formula & space group & system & theory & result \\
\hline
Zr$_{2}$Ti$_{4}$MoN$_{7}$ & #12 & - & GGA-PBEsol & density of states within about 0.4 eV of the Fermi level 0.435 states/eV per atom; shear modulus (Hill average) 164.1 GPa; Young's modulus (Hill average) 413.4 GPa; Poisson's ratio (Hill average) 0.260; longitudinal speed of sound in a polycrystal 8.724 km/s; transverse speed of sound in a polycrystal 4.970 km/s \\
Zr$_{2}$AuZn & #123 & neutral $\mathrm{V_{Zn}}$ defect, 32-atom host supercell & GGA-PBEsol & density of states within about 0.4 eV of the Fermi level 0.992 states/eV per atom \\
ZrIrCo$_{4}$ & #216 & neutral $\mathrm{V_{Ir}}$ defect, 24-atom host supercell & TM & density of states within about 0.4 eV of the Fermi level 1.081 states/eV per atom; spin polarisation near the Fermi level -49.81 %; net spin moment of the cell 23.11 μB; largest spin moment on one atom 1.567 μB \\
Ti$_{2}$WCu & #123 & neutral $\mathrm{O_{i}}$ defect, 32-atom host supercell & mBEEF & density of states within about 0.4 eV of the Fermi level 0.884 states/eV per atom \\